First-principles data

We ran r²SCAN on YZrIr2Ga4 (Amm2) and found that its mean imaginary dielectric constant ε₂ due to interband transitions at wavelengths of 800 to 2500 nm is 28.
We ran r²SCAN on monoclinic Hf$_2$TiC$_2$ (C2/m) and found that its mean imaginary dielectric constant ε₂ due to interband transitions at wavelengths of 800 to 2500 nm is 26.
We ran r²SCAN on tetragonal V$_2$CrCoIr$_2$Al$_2$ (P-4m2) and found that its mean imaginary dielectric constant ε₂ due to interband transitions at wavelengths of 800 to 2500 nm is 24.
When tetragonal Ba$_2$CuAu$_3$Bi$_4$ (P-4m2) is calculated with r²SCAN+rVV10, the mean imaginary dielectric constant ε₂ due to interband transitions at wavelengths of 800 to 2500 nm is 19.
When Y3CSb (P4/mbm) is calculated with r²SCAN, the mean imaginary dielectric constant ε₂ due to interband transitions at wavelengths of 800 to 2500 nm is 21.
When Y4PdIn3 (P4/mmm) is calculated with r²SCAN, the mean imaginary dielectric constant ε₂ due to interband transitions at wavelengths of 800 to 2500 nm is 32.
We ran r²SCAN on Zr3RhAu2Al3 (P-62m) and found that its mean imaginary dielectric constant ε₂ due to interband transitions at wavelengths of 800 to 2500 nm is 32.
We ran r²SCAN on orthorhombic CaIrGa$_4$ (Pmma) and found that its mean imaginary dielectric constant ε₂ due to interband transitions at wavelengths of 800 to 2500 nm is 17.